Computed values

formula  space group  case  method  result
Nb₄Mo₅ intermetallic  I4/mmm, no. 139  -  PET-MAD-S 1.6 (machine-learned potential)  heat of formation -0.05 eV atom⁻¹
zirconium tantalum niobium nitride ZrTa₂NbN₄  P6̄m2, no. 187  (112̄0) slab, 4.5 Å film  HISS  calculated E_gap 0.00 eV
Sr4Mg3  Cmmm  -  DFT-r2SCAN  density of electronic states g(E) within roughly 0.4 eV on either side of the Fermi level 1.022 states/eV per atom
double perovskite La₂CoPtO₆  -  -  DFT-HSE06  electron band mass 1.47 m₀